{"formula": "PbP", "sg": "P6̄m2, no. 187", "xc": "r2SCAN", "volume [Å³ per atom]": 34}
{"formula": "Zn₂SeBr₂", "sg": "P4̄m2, no. 115", "xc": "a calculation of effective masses (r2SCAN on HSE06+D3's structure, without spin-orbit coupling)", "hole effective mass in the lightest direction [m₀]": 0.69, "VB1–VB2 splitting at the VBM [eV]": 0.00, "smallest splitting between the lowest and next conduction bands near the conduction band minimum [eV]": 0.87, "closest approach in energy of the top valence band to the next lower band around the VBM [eV]": 0.00}
{"formula": "Nb₅B₈Cl₂", "sg": "Immm, no. 71", "case": "wavelength: 633, thickness: 10", "xc": "r2SCAN+rVV10", "lowest principal plasma energy [eV]": 0.46, "reflectivity at 633 nm [%]": 56, "−Re(ε)/Im(ε) at a wavelength of 633 nm": 0.29, "CIELAB lightness": 76, "red–green coordinate a*": 2, "colour coordinate b*": 10}
{"formula": "AgSb₂Se₃Cl", "sg": "P2₁/m, no. 11", "xc": "r2SCAN+rVV10", "volume [Å³ per atom]": 26}